Simulation summary

BaRhPdGe₂ (space group I-4m2) by DFT-r2SCAN -> formation energy -0.72 eV/atom